Simulation summary

Pd substituting for one Si atom in the first atomic plane of the Si-terminated (10-11) surface of MoSi$_{2}$ in its hexagonal form; rev-vdW-DF2 (remark: this method missed its lab check on pure metals); formation energy of substitutional Pd on the Si site (referenced to the elemental solids): 0.51 eV; energy of the impurity at this site relative to the same kind of site 4.5 Å deep (negative means more stable here): -0.80 eV
substitutional Sc on a top-layer Si site of the Si/Ti-terminated C54 TiSi$_{2}$(131) surface, axes chosen so that a < b < c; RPBE on rescaled rev-vdW-DF2 geometries (remark: the same calculation in rev-vdW-DF2 missed its lab check on pure metals); formation energy of substitutional Sc on the Si site (referenced to the elemental solids): 0.67 eV; energy of the impurity at this site relative to the same kind of site 4.6 Å deep (negative means more stable here): -0.43 eV